crystal  space group  method  result
triclinic Ca(AsF₆)F  P1̄  r2SCAN+SOC  valence spin splitting 0.00 meV; valence spin splitting coefficient α 0.00 eV Å; conduction spin splitting 0.00 meV; conduction spin splitting coefficient α 0.00 eV Å
orthorhombic NbC₂H₆SeCl₅  Cmc2₁  r2SCAN+SOC  valence spin splitting 3 meV; valence spin splitting coefficient α 0.07 eV Å; conduction spin splitting 7 meV